transition-state theory on ωB97M-V//r2SCAN+rVV10 run on non-crystalline Si3N4 with 4.3 surface NH2 and 4.3 surface NH per square nanometer, reaction N-H* + HfCp(OMe)3 → N-Hf(OMe)3* + CpH (HfCp(OMe)3 = (cyclopentadienyl)trimethoxohafnium), surface cell area 1.16 nm², p = 10 Pa (remark: r2SCAN+rVV10 missed its lab check on sticking probabilities; its edge-sharing tetrahedra may be unusually reactive; one patch of a glass that a learned potential made; the slab has a lower form; with estimated vibrations) finished: log10 of the rate constant of the reaction from the adsorbed state in s⁻¹ (250 °C) = -0.7
r2SCAN-D4/SMD//B3LYP-D4 run on aqueous cleavage of the Hf-O bond of Hf(OH)3-OAl(OH)2(H2O) (a cluster model of doped or mixed HfO2) by H2O2 (keeping its O-O bond), plus 3 explicit H2O, etchant conc. 1 M, route beginning with attachment of the incoming group to the metal (remark: this method missed its lab check; the metal has fewer neighbors than in many solids, so may react far more easily than its film; the metal may hold too few waters; ωB97M-V's barriers on metals are below measured ones; forms with a further bridge, which can be much lower, were left out) finished: Gibbs energy barrier at 25 °C (largest rise from the reactants or any minimum reached first) = 45.6 kJ/mol, log10 of the Eyring rate per bond in s⁻¹ (25 °C, 1 mol/L of etchant) = 4.8